Q: What does rev-vdW-DF2//r2SCAN+rVV10 give for the reaction Zr* + 4 F* + PMe3(g) → Zr vacancy + ZrF4(PMe3)(g) at a top Zr atom (originally bonded to 6 F) on non-crystalline ZrF4 (surface area of 1.39 nm² per cell) (remark: not checked against measurements; one site of one small amorphous model)?
A: The overall reaction energy, normalized per atom removed is 1.60 eV.

Q: What does r2SCAN+rVV10 give for the reaction Ca* + 2 F* + 2 HBr(g) → Ca vacancy + CaBr2(g) + 2 HF(g) at a top Ca atom (originally bonded to 7 F) on CaF2(111) (1.52 nm² cell) (remark: this method missed its lab check on which materials etch)?
A: The overall reaction energy, normalized per atom removed is 5.89 eV.